Simulation summary

RPBE//rev-vdW-DF2 gives the reaction Ni(CH2CHCH2)(Cp)* → Ni(cyclo[CCHCHCHCH])(CH2CHCH2)* + H* on Al/Ni-terminated NiAl(110) precovered with 12.8 Al per nm² (0.94 nm² cell) an activation barrier from the adsorbed reactant of 1.08 eV and an energy of the transition state relative to the gas-phase reactant of 1.11 eV. HSE06 (partly with r2SCAN force constants) + T-matrix and Boltzmann transport predicts that a Si interstitial defect (Si_i) in 2H-aluminum nitride (defects of charge +4 at 1×10²⁰ cm⁻³, no scattering by free electrons or holes, mean over crystal directions) (remark: the same calculation in r2SCAN missed its lab check on dopants that give free carriers; the defect's scattering is probably a little low; rough, as an atom is too loosely held to be harmonic) has a lattice thermal conductivity at 200 K of 139 W/(m K), a lattice thermal conductivity at 400 K of 86.4 W/(m K) and a lattice thermal conductivity at 600 K of 65.7 W/(m K). ωB97X-D3(BJ) predicts that gaseous Ta(NtBu)(NH2)2 (name: diamido(tert-butylimido)tantalum) has a shortest Ta-N distance (center to ligand) of 1.766 Å, a longest Ta-N distance (center to ligand) of 2.006 Å, a smallest N-Ta-N angle of 114 degrees and a largest N-Ta-N angle of 131 degrees. transition-state theory on rev-vdW-DF2//r2SCAN+rVV10 gives the reaction Ga (adatom) + Al (top layer) → Ga (top layer) + Al (adatom) (an adatom's exchange into the top layer) on clean AlN(11-20) (1.07 nm² cell) (remark: not checked against measurements) a log10 of the rate constant of crossing the barrier in s⁻¹ (1100 °C) of 2.9, a log10 of the rate constant of crossing the barrier in s⁻¹ (1350 °C) of 4.4 and a log10 of the rate constant of crossing the barrier in s⁻¹ (1600 °C) of 5.5.